DFT results

Crystal, Space group, System, Method, Calculated electronic band gap [eV]
trigonal CdMgSSe, No. 156, "+1.5% biaxial strain parallel to (0001), zero out-of-plane strain", HSE06@PBE, 2.41
tetragonal TaVO4, No. 109, constrained to the TaNbO4 lattice, DFT-PBE, 0.00